Simulation summary

When a surface Zn atom (bonded to 2 O and F, and to I of the adsorbate; 1.1 Å below the adsorbate-free surface's top heavy atom) beside reacted SiH2I2 (split into FH2ISi (with F from the slab, with no bond to the surface) and I (on Zn)) on fluorinated wurtzite ZnO(10-10) with 11.9 F per nm² (coverage = 0.75/nm2) is calculated with r²SCAN ΔSCF on r²SCAN+rVV10 geometries (remark: its lab check passed, but had no case like this; the surface is metastable, as it has a lower form; its calibration, in a metal, may not carry over; other products may be lower), the core-level Zn 2p3/2 binding energy (from the vacuum level of the adsorbate-free surface, calibrated to one measured line) is 1028.15 eV.